Cr2CuNaS4 (Ima2) / DFT-r2SCAN / magnetic moment: 0.75 μB per atom
Al4BiSe5 (Amm2) / r2SCAN+rVV10 / magnetic moment: 0.00 μB per atom
CaMnBr4 (Fdd2) / r2SCAN+U / magnetic moment: 0.00 μB per atom
Mn2NNa2O9P3 (P213) / r2SCAN+rVV10 (remark: the magnetic order is undecided) / magnetic moment: 0.00 μB per atom
Cl6K2Sb (P-1) / DFT-r2SCAN / magnetic moment: 0.00 μB per atom
Cu2NpSi2 (I4/mmm) / DFT-r2SCAN (remark: the magnetic order is undecided) / magnetic moment: 0.78 μB per atom
Ba4S3Cl2 (C2/m) / DFT-r2SCAN / magnetic moment: 0.00 μB per atom
BiLi3O4 (C2/m) / DFT-r2SCAN / magnetic moment: 0.00 μB per atom